{"formula": "the reaction HCOOH* → CHOH* + O* on Ru(0001) precovered with 3.1 Me-amd per nm²", "case": "1.59 nm² cell, Me-amd: N,N'-dimethylacetamidinate", "xc": "RPBE//rev-vdW-DF2", "remark": "not checked against measurements; an adsorbed state may be short-lived", "reaction energy with each species adsorbed separately [eV]": 0.15}
{"formula": "the reaction Ta(CH3O)5(NH)* → Ta(CH3OH)(CH3O)4N* on N-terminated ε-TaN(10-11)", "xc": "RPBE//rev-vdW-DF2", "remark": "this method puts whole depositions too far uphill", "reaction energy with each species adsorbed separately [eV]": 0.64}